{"formula": "S5 Se1 Sn2 V1", "sg": "No. 156", "xc": "rev-vdW-DF2", "V/N [Å3/atom]": 21.7}
{"formula": "KNaAl2Te4", "sg": "I422", "xc": "r2SCAN meta-GGA", "E_f [eV/atom]": -0.89}
{"formula": "Co3 Ge1 Hf3 Si2", "sg": "No. 174", "case": "under +4.5% shear between [112̄0] and [0001]", "xc": "DFT (PBEsol)", "magnetic moment per atom [μB per atom]": 0.00}
{"formula": "In6 Se7", "sg": "No. 11", "case": "under uniaxial strain of +2% in the [100] direction", "xc": "r2SCAN meta-GGA", "strain-induced change in total energy [meV/atom]": 1.727, "uniaxial stress (+ tensile, − compressive) [GPa]": 1.055}
{"formula": "Sr6SiGeO2", "sg": "Pmma", "case": "+2.4% biaxial strain in the (001) plane, other dimensions held", "xc": "DFT (PBE)", "remark": "doubtful: the gap is so narrow that the bands may be inverted", "hole effective mass (harmonic mean over directions) [mₑ]": 0.117}
{"formula": "In2 Pd3", "sg": "No. 166", "case": "lattice parameters set to Li₃In₂ values", "xc": "DFT (PBE)", "mean nearest-neighbour distance [Å]": 2.755, "mean distance between the Pd site and its first-shell neighbors [Å]": 2.963}
{"formula": "Cd1 Sm2 Y1 Zn4", "sg": "No. 166", "xc": "PET-OMat-S (machine-learned potential)", "lowest q = 0 optical phonon frequency ν_opt (minus sign if imaginary) [cm^-1]": 62.41}
{"formula": "S2 Se2 Sn1 Ti1", "case": "freestanding sheet, lattice parameters set to SnGeS₂Se₂ values", "xc": "r2SCAN meta-GGA", "remark": "doubtful", "E_vac − EF [eV]": 6.14}